Computed values

- amorphous Ga-Zn oxide (Ga:Zn = 5:1), O atom (of a hydroxyl; neighbours Ga at 1.87 Å (which has 4 O), Ga at 2.19 Å (5 O); H at 0.972 Å; 0.97 Å from the defect) at interstitial H (charge +1; as a hydroxyl; nearest metals Ga at 2.3 Å, Ga at 2.8 Å, Ga at 2.9 Å, Zn at 2.9 Å and Ga at 3.1 Å): r²SCAN with a full core hole (remark: such values missed their lab check; a learned potential made the glass) ΔE_onset (O K-edge XAS, relative to the same atom without the defect) 1.33 eV, O K-edge XAS centroid shift vs. the same atom in the defect-free structure 0.72 eV
- non-crystalline InGaZnO₄ formed by cooling at 270 kelvin per picosecond, O atom (neighbours Zn at 1.85 Å (which has 3 O), In at 2.03 Å (4 O), In at 2.22 Å (6 O); 3.19 Å from the defect) at an O vacancy (charge +2; the missing O was bonded to 2 In and 1 Zn; nearest metals Zn at 2.0 Å, In at 2.0 Å, In at 2.6 Å, Ga at 3.1 Å and Ga at 3.2 Å): r²SCAN with half a core hole (remark: such values missed their lab check; a learned potential made the glass) ΔE_onset (O K-edge XAS, relative to the same atom without the defect) -0.02 eV, O K-edge XAS centroid shift vs. the same atom in the defect-free structure 0.31 eV
- amorphous indium-gallium oxide (1:2 In:Ga), O atom (neighbours Ga at 1.80 Å (which has 4 O), Ga at 1.86 Å (5 O), In at 2.33 Å (6 O); 2.6 Å from the defect) at an O vacancy (charge 0; the missing O was bonded to 3 Ga; nearest metals Ga at 1.6 Å, Ga at 2.0 Å, Ga at 2.1 Å, In at 3.3 Å and Ga at 3.4 Å): r²SCAN with a full core hole (remark: such values missed their lab check; a learned potential made the glass; includes a lasting rearrangement of the glass) ΔE_onset (O K-edge XAS, relative to the same atom without the defect) -0.39 eV, O K-edge XAS centroid shift vs. the same atom in the defect-free structure -0.38 eV
- amorphous gallium-zinc oxide (1:5 Ga:Zn), O atom (neighbours Zn at 1.96 Å (which has 4 O), Zn at 1.97 Å (3 O), Zn at 2.05 Å (4 O), Zn at 2.09 Å (4 O); 2.95 Å from the defect) at an O vacancy (charge 0; the missing O was bonded to 2 Ga and 1 Zn; nearest metals Ga at 1.6 Å, Ga at 1.8 Å, Zn at 2.5 Å, Zn at 3.0 Å and Zn at 3.4 Å): LAK with a full core hole on r²SCAN geometries (remark: such values missed their lab check; a learned potential made the glass) ΔE_onset (O K-edge XAS, relative to the same atom without the defect) -0.08 eV, O K-edge XAS centroid shift vs. the same atom in the defect-free structure -0.01 eV
- amorphous Ga-Zn oxide (Ga:Zn = 2:1), O atom (neighbours Ga at 1.83 Å (which has 4 O), Ga at 1.85 Å (4 O), Zn at 1.97 Å (4 O); 3.06 Å from the defect) at an O vacancy (charge +2; the missing O was bonded to 3 Ga; nearest metals Ga at 2.7 Å, Ga at 2.7 Å, Ga at 3.3 Å, Zn at 3.3 Å and Ga at 3.3 Å): r²SCAN with half a core hole (remark: such values missed their lab check; a learned potential made the glass) ΔE_onset (O K-edge XAS, relative to the same atom without the defect) -0.15 eV, O K-edge XAS centroid shift vs. the same atom in the defect-free structure -0.01 eV